Computed values

amorphous SiO2 with 4.1 OH/nm², reaction C2H2N3* + H2 → triazole + H* at a full inhibitor layer of 1,2,4-triazole (bound by triazole + OH* → C2H2N3* + H2O; 3.4 per nm²), 1.45 nm² cell
functional: ωB97M-V//r2SCAN+rVV10
remark: r2SCAN+rVV10 missed its lab check on layers' densities and losses; one patch of a glass that a learned potential made; the slab has a lower form
transition-state energy relative to the adsorbed state: 1.56 eV
ETS − E(separated reactants): 1.47 eV
energy change of reaction from isolated reactants to adsorbed products: 0.01 eV
ΔE, separated reactants → separated products: 0.78 eV
byproduct desorption energy, E_des: 0.77 eV

F-terminated Si(100)-(2×1) (one F per dimer atom), etch step (*Si)SiF3 + H2O(g) → *SiH + SiF3(OH)(g) (H2O breaking the last Si-Si back bond; once the site has reacted with 2 F2), 1.18 nm² cell
functional: HSE06-D3(BJ)//r2SCAN+rVV10
remark: r2SCAN+rVV10 missed its lab check on barriers; a higher saddle may lie on the way; the saddle covers only a later part of the step
ΔE‡ relative to the adsorbed reactants: 0.63 eV
relative TS energy (separated reactants = 0): 0.31 eV
overall activation energy (maximum energy rise from any state to any later state, desorption included): 0.63 eV